Simulation summary

| Crystal | Space group | Case | Theory | Remark | Unit cell dimension a [angstrom] | Unit-cell parameter c [angstrom] | Density [g cm⁻³] | Mean nearest-neighbour distance [angstrom] | Shortest center-to-vertex distance in the Ti coordination polyhedron [angstrom] | Distance from Ti to its farthest first-shell neighbor [angstrom] |
|---|---|---|---|---|---|---|---|---|---|---|
| Ti3Co13 | P-6m2 | at a pressure of 8 GPa | r²SCAN | doubtful | 4.973 | 8.211 | 8.590 | 2.422 | 2.424 | 2.644 |